Simulation summary

1. bodieite (Bi2O10STe2): HSE06 hybrid DFT electronic permittivity 4.00, refractive index 2.00, birefringence 0.156, reflectance below the gap 0.111, electronic polarisability 26.8 Å³ per formula unit
2. ZnGa4As4S (R3m): r2SCAN with spin–orbit coupling (remark: The undoped crystal's own electrons and holes change the coefficient by 10 μV/K or more up to 10¹⁸ per cm³ at 900 K, and the second set's often at heavier doping and lower temperature too. Those values hang on the gap, and on giving electrons and holes the same relaxation time. r2SCAN usually makes a gap too narrow. HSE06 gives these bands a gap of 1.32 eV) undoped carriers of each sign (600 K) 8.1e+14 per cm³, undoped carriers of each sign (900 K) 3.9e+16 per cm³
3. Ag2B2MnO6 (R-3), at 600 K: r2SCAN+U median free path (heat carriers) 2.4 nm, median speed (heat carriers) 2.6 km/s, median lifetime (heat carriers) 1.5 ps
4. terbium nickel boride (TbNi4B) (P6/mmm): r2SCAN meta-GGA resistivity at 300 K (a) 30 μΩ cm, resistivity at 300 K (c) 10 μΩ cm